WFe5Al4 (space group P4/mmm, #123) by DFT-r2SCAN → sizes of spin moments (with spin-orbit coupling, Fe) 2.18 μB
BaCuHg2F8 (space group P-1, #2) by DFT-r2SCAN → sizes of spin moments (with spin-orbit coupling, Cu) 0.74 μB
RbUF5 (space group P21/c, #14) by r2SCAN+U → sizes of spin moments (with spin-orbit coupling, U) 1.56 μB, net spin moment (with spin-orbit coupling) 1.90 μB per formula unit
Sc2RhPt9 (space group P4/mmm, #123) by DFT-r2SCAN → sizes of spin moments (with spin-orbit coupling, Rh) 0.87 μB, net spin moment (with spin-orbit coupling) 1.98 μB per formula unit
ScRuSbO6 (space group P42nm, #102) by DFT-r2SCAN → sizes of spin moments (with spin-orbit coupling, Ru) 1.15 μB
Na2CeSnCl8 (space group P2/m, #10) by r2SCAN+rVV10 → sizes of spin moments (with spin-orbit coupling, Ce) 0.71 μB, net spin moment (with spin-orbit coupling) 0.62 μB per formula unit
AgIr2F11 (space group I4/mcm, #140) by DFT-r2SCAN → sizes of spin moments (with spin-orbit coupling, Ir) 0.71 μB
TlIn2NpCl6 (space group C2/m, #12) by r2SCAN+rVV10 → sizes of spin moments (with spin-orbit coupling, Np) 3.53 μB
MnRh12Ir3 (space group P4/mmm, #123) by DFT-r2SCAN → sizes of spin moments (with spin-orbit coupling, Mn) 3.77 μB
HfTiTe3 (space group P21/m, #11) by r2SCAN+rVV10 → sizes of spin moments (with spin-orbit coupling, Ti) 0.87 μB
MnNi12Sb3 (space group P4/mmm, #123) by DFT-r2SCAN → sizes of spin moments (with spin-orbit coupling, Mn) 3.66 μB, net spin moment (with spin-orbit coupling) 6.64 μB per formula unit
Li2MnHfS4 (space group P2/m, #10) by DFT-r2SCAN → sizes of spin moments (with spin-orbit coupling, Mn) 4.33 μB
VI2·2H2O (space group P-1, #2) by r2SCAN+U+rVV10 → sizes of spin moments (with spin-orbit coupling, V) 2.26 μB
Rb3WCl2F6 (space group P-3m1, #164) by r2SCAN+U → sizes of spin moments (with spin-orbit coupling, W) 0.41 μB
HgNiPuO6 (space group C2/c, #15) by r2SCAN+U → sizes of spin moments (with spin-orbit coupling, Ni) 1.01 μB, sizes of spin moments (with spin-orbit coupling, Pu) 0.96 μB
CsPb2PuO6 (space group R3) by r2SCAN+U → sizes of spin moments (with spin-orbit coupling, Pu) 1.18 μB
Gd3Pt5 (space group P-62m, #189) by DFT-r2SCAN → sizes of spin moments (with spin-orbit coupling, Gd) 7.00 μB
PbMnCl6 (space group R-3m, #166) by r2SCAN+U+rVV10 → sizes of spin moments (with spin-orbit coupling, Mn) 3.15 μB
CeGd2TaO7 (space group Cmcm, #63) by r2SCAN+U → sizes of spin moments (with spin-orbit coupling, Ce) 0.93 μB, sizes of spin moments (with spin-orbit coupling, Gd) 6.80 μB
NaLi2PuCl8 (space group P-1, #2) by r2SCAN+U → sizes of spin moments (with spin-orbit coupling, Pu) 3.11 μB, net spin moment (with spin-orbit coupling) 2.87 μB per formula unit
VCr3Pt12 (space group P4/mmm, #123) by DFT-r2SCAN → sizes of spin moments (with spin-orbit coupling, V) 1.40 μB, net spin moment (with spin-orbit coupling) 10.26 μB per formula unit
Ca2VPt7P3 (space group I-4m2) by DFT-r2SCAN → sizes of spin moments (with spin-orbit coupling, V) 1.89 μB
RbIr2F11 (space group Ibam) by DFT-r2SCAN → sizes of spin moments (with spin-orbit coupling, Ir) 0.74 μB
Na2Cr2SnS6 (space group C2/m) by DFT-r2SCAN → sizes of spin moments (with spin-orbit coupling, Cr) 2.76 μB
PuMoN3 (space group P21/m) by DFT-r2SCAN → sizes of spin moments (with spin-orbit coupling, Pu) 3.91 μB, sizes of spin moments (with spin-orbit coupling, Mo) 0.15 μB
Ba3IrO6 (space group Fm-3m, #225) by DFT-r2SCAN → sizes of spin moments (with spin-orbit coupling, Ir) 1.12 μB
PuBrCl2 (space group Cc) by r2SCAN+rVV10 → sizes of spin moments (with spin-orbit coupling, Pu) 4.54 μB, net spin moment (with spin-orbit coupling) 4.86 μB per formula unit
YbCoH4 (space group Cmcm, #63) by DFT-r2SCAN → sizes of spin moments (with spin-orbit coupling, Yb) 0.25 μB, sizes of spin moments (with spin-orbit coupling, Co) 1.07 μB, net spin moment (with spin-orbit coupling) 1.11 μB per formula unit
URu6P4 (space group P-6m2, #187) by DFT-r2SCAN → sizes of spin moments (with spin-orbit coupling, U) 1.57 μB, net spin moment (with spin-orbit coupling) 1.63 μB per formula unit
Zr5CoSb3 (space group P63/mcm, #193) by DFT-r2SCAN → sizes of spin moments (with spin-orbit coupling, Co) 1.35 μB
RaYbAgS3 (space group C2/m, #12) by DFT-r2SCAN → sizes of spin moments (with spin-orbit coupling, Yb) 0.55 μB, net spin moment (with spin-orbit coupling) 0.86 μB per formula unit
FrVCl3 (space group P63/mmc, #194) by r2SCAN+U+rVV10 → sizes of spin moments (with spin-orbit coupling, V) 2.44 μB